When a Si dangling bond (backed by three Si, a centre of the Pb family) near the interface of SiO2 on Si(110) (0.9 Å into the Si from interface 1, total charge 0, reaction: Si• + H2 → Si-H + H) is calculated with RPBE + transition-state theory with a kT/h prefactor (remark: one path at one site in one model; the released atom ends up bonded, not free; the same calculation in HSE06 missed its lab check), the log10(k_f/s⁻¹) with zero-point energy correction at 125 °C is 0.8, the log10(k_f/s⁻¹) with zero-point energy correction at 400 °C is 6.0, the log10 of the ZPE-corrected reverse rate constant in s⁻¹ at 125 °C is 2.7 and the log10 of the ZPE-corrected reverse rate constant in s⁻¹ at 400 °C is 7.1.

When surface decomposition of SiBr3* to SiBr2* + Br* on the Si termination of NbSi2(10-12) is calculated with optB88-vdW//rev-vdW-DF2 (remark: not checked against measurements), the reaction energy at infinite separation of the adsorbed species is -0.35 eV.

We ran r²SCAN + T-matrix and Boltzmann transport on P_In in ZB InAs (net charge +2 per defect, number density 1 x 10^20/cm^3, scattering by free charge carriers excluded) (remark: this method missed its lab check on dopants that give free carriers; the defect's scattering is probably a little low; the host's gap nearly or wholly closes in this functional) and found that its lattice thermal conductivity reduction at 300 K is 33 % and its 300 K thermal resistivity rise due to defects is 20 m K/kW.

We ran PBEsol on diffusion of the Zn_Ir-V_Ir complex in fcc Ir (path: the lowest for long-range travel) (remark: a rival form or path lies close; this method missed its lab check) and found that its E_m(ΔV/V_0 = -1.5%, hydrostatic strain) is 2.620 eV, its E_m(ΔV/V_0 = +1.5%, hydrostatic strain) is 2.470 eV, its E_m at -2% biaxial (111) in-plane strain, most favourable orientation is 2.592 eV, its E_m at +2% biaxial (111) in-plane strain, most favourable orientation is 2.268 eV, its diffusion barrier for the most favourable orientation under uniaxial [100] loading, strain -1% is 2.500 eV and its diffusion barrier for the most favourable orientation under uniaxial [100] loading, strain +1% is 2.409 eV.